Calculations on β-silicon nitride ((0001)-plane biaxial strain: -0.5%) with GGA-PBEsol yield an orientationally averaged effective hole mass (harmonic average) of 0.997 m_e, an E(ε) − E(0) of 0.957 meV atom⁻¹ and a ⟨σ∥⟩ (tension positive) of -2.794 GPa.
Calculations on Pb3Zr2SnO9 (Amm2) (keeping the Pb3Zr2TiO9 lattice) with PBE+U (remark: doubtful) yield an orientationally averaged effective hole mass (harmonic average) of 0.731 m_e.
Calculations on GeSiO4 (Pmn21) (+3% shear, axes [001] and [100]) with r²SCAN yield an orientationally averaged effective hole mass (harmonic average) of 1.287 m_e, an E(ε) − E(0) of 4.669 meV atom⁻¹ and a shear stress τ of 5.835 GPa.
Calculations on ZrTi3O8 (Immm) with revTPSS yield an orientationally averaged effective hole mass (harmonic average) of 2.242 m_e.
With r²SCAN+D3(BJ), we obtain for SnCdO2 (P21/m) an orientationally averaged effective hole mass (harmonic average) of 0.880 m_e.
With GGA-PBEsol, we obtain for indium oxide (In2O3) (P3121) ((11-20)-plane biaxial strain: -0.5%) (remark: doubtful: the gap is so narrow that the bands may be inverted) an orientationally averaged effective hole mass (harmonic average) of 1.953 m_e.
With GGA-PBE, we obtain for rubidium trisulfide (Rb2S3) (Cmc21) an orientationally averaged effective hole mass (harmonic average) of 3.386 m_e.
Calculations on AlB5N6 (Amm2) (at 4.5 GPa) with LAK (remark: doubtful) yield an orientationally averaged effective hole mass (harmonic average) of 1.141 m_e.
Calculations on SnSi4C5 (R3m) (+3% uniaxial strain parallel to [11-20]) with GFN1-xTB (tight binding) yield an orientationally averaged effective hole mass (harmonic average) of 1.126 m_e, an E(ε) − E(0) of 10.78 meV atom⁻¹ and a longitudinal stress in uniaxial tension (+) or compression (−) of 9.751 GPa.
With revTPSS, we obtain for Li2TaVO6 (R-3) (remark: doubtful) an orientationally averaged effective hole mass (harmonic average) of 1.789 m_e.
Calculations on BYNO (Ba2YNbO6) (Fm-3m) (+2% (111) biaxial strain, out-of-plane dimension fixed) with DFT-LDA (remark: doubtful: the result may have an error that comes from the set-up or the analysis) yield an orientationally averaged effective hole mass (harmonic average) of 1.476 m_e.
Calculations on ScGaN2 (Pmc21) with GGA-PBEsol yield an orientationally averaged effective hole mass (harmonic average) of 3.760 m_e.